Simulation summary

formula, space group, case, functional, remark, me* [m_e]
CuC4N6, "P42/mnm, #136", -, SCAN+rVV10, doubtful, 5.85
hafnon (HfSiO4), -, "uniaxially strained by +1.5% along [110], zero transverse strain", GGA-PBEsol, doubtful, 1.64
CoPbNaH6, "Cm, #8", -, r²SCAN, doubtful, 0.83
AuSrO2, "C2/m, #12", "uniaxially strained by -1.5% along [010], zero transverse strain", mBJ, doubtful, 0.68
CsPF4, "C2, #5", -, SCAN+rVV10, -, 1.31
Al3Ga2P5, "R3m, #160", [11-20] axis strained uniaxially by +3.6%, LDA, -, 0.36
NbPbCaNaO6, "F-43m, #216", same cell size and shape as NaSrPbNbO6, r²SCAN, -, 0.29
K2O, "Pnma, #62", -, GGA-PBEsol, -, 0.37
Li2GeCl4, I4/mmm, -, r2SCAN+rVV10, -, 0.23
In2YNaBr6, "R3, #146", -, HSE, doubtful, 1.10
Ga3Se2S, "P3m1, #156", -, LDA, -, 0.14
NiPdCs2H6, "P-3m1, #164", -, r²SCAN, -, 0.32
Sr5N2Se2, "C2/m, #12", -, r²SCAN, -, 0.28
Al3ScS4F4, "P3m1, #156", same cell size and shape as Al3GaS4F4, GAM, doubtful, 1.31
CdZn3Mg4Se8, "C2, #5", [001] axis strained uniaxially by +3%, r²SCAN, -, 0.17
GaB2NP2, "P3m1, #156", same cell size and shape as GaB2NAs2, GGA-PBEsol, -, 0.21
PbCaK2Br6, "Fm-3m, #225", -, vdW-DF-cx, -, 0.43
VInO4-III, -, "+3% biaxial strain in (001), no Poisson relaxation", r²SCAN, doubtful, 2.07
ZnHgSe2, P-4m2, -, PBEsol+D3(BJ), doubtful: the gap is so narrow that the bands may be inverted, 0.02
ScY3O6, "R-3, #148", "+2.25% biaxial strain in (10-10), no Poisson relaxation", r²SCAN, -, 0.56
CrSnInCl6, "P3, #143", "[1-100], [11-20] shear strain component = +3%", r2SCAN+rVV10, doubtful, 1.67
HgCdMgS3, "C2221, #20", -, GGA-PBEsol, -, 0.14
K3CsS2, "Ibam, #72", -, GGA-PBEsol, -, 0.36
Mg5TeSe4, "Immm, #71", ε_biax = -1% in the (100) plane, GGA-PBEsol, doubtful, 0.27